{"formula": "amorphous SiO2 surface bearing 4.1 OH groups per nm²", "case": "reaction O-H* + Ru(EtCp)2 → O-Ru(EtCp)* + EtCpH (Ru(EtCp)2 = bis(ethylcyclopentadienyl)ruthenium) at a full inhibitor layer of (dimethylamino)trimethylsilane (bound by SiMe3(NMe2) + H* → SiC3H9* + C2H7N; 2.8 per nm²), less one molecule per cell,, supercell area 1.45 nm², p_gas = 10 Pa", "xc": "transition-state theory on optB88-vdW//r²SCAN+rVV10", "remark": "not checked against measurements; one patch of a glass that a learned potential made; the slab has a lower form; with estimated vibrations", "decadic logarithm of the rate constant for release of the gaseous product from the surface in s⁻¹ at 250 °C": 7.8}